Computed values

| Compound | Symmetry | Case | Functional | Volume [Å³ per atom] |
|---|---|---|---|---|
| RePd5 | Cmmm, #65 | (001)-plane biaxial strain: -1.2% | PBEsol | 14.3 |